First-principles data

crystal; case; functional; remark; result
Au_3 on the α-cristobalite SiO2(101) surface, surface F concentration 4.9 nm⁻²; most favorable stacked or standing-up configuration; r2SCAN+rVV10; -; "closest Au···Au contact within the cluster 2.50 Å; minimum distance to surface O atoms 2.49 Å; total Bader charge of the cluster 0.02 e; net Hirshfeld spin moment of the cluster 0.9 μ_B; adhesion energy relative to the free cluster frozen in its supported geometry (positive = bound) 0.84 eV"
gold cluster (n = 6) on a monolayer MoS2 support; lowest in energy among the flat-lying isomers; r2SCAN+rVV10; the flat form isn't level; "closest Au···Au contact within the cluster 2.62 Å; minimum distance to surface S atoms 2.40 Å; total Bader charge of the cluster 0.05 e; net Hirshfeld spin moment of the cluster 0.0 μ_B; adhesion energy relative to the free cluster frozen in its supported geometry (positive = bound) 2.83 eV"
Au_2 on clean Ta-terminated θ-TaN(0001); most favorable stacked or standing-up configuration; DFT-PBEsol; the heaped form may be barely stable, or a saddle; "closest Au···Au contact within the cluster 2.50 Å; minimum distance to surface Ta atoms 2.69 Å; total Bader charge of the cluster -0.88 e; net Hirshfeld spin moment of the cluster 0.0 μ_B; adhesion energy relative to the free cluster frozen in its supported geometry (positive = bound) 4.06 eV"
Au_3 on clean Si(100)-p(2×2) with buckled dimers; lowest in energy among the flat-lying isomers; r2SCAN+rVV10; may include a change of the surface itself; "closest Au···Au contact within the cluster 2.72 Å; minimum distance to surface Si atoms 2.31 Å; total Bader charge of the cluster -1.45 e; net Hirshfeld spin moment of the cluster 0.0 μ_B; adhesion energy relative to the free cluster frozen in its supported geometry (positive = bound) 7.69 eV"